Ru (P6₃/mmc), atomic Cl adsorbate on the (0001)-oriented surface, Cl adsorbed at the close-packed B-type step ({111}-like microfacet) and coordinated to 2 edge Ru, one adsorbate per 8.1 Å of step, unreconstructed stepped (011̄9) surface, alternating A- and B-type steps, average terrace width 10.5 Å by DFT (PBEsol) (remark: not checked against measurements; on a coarse k-mesh; may be a saddle) -> relative energy (lowest-energy step site set to zero) 0.16 eV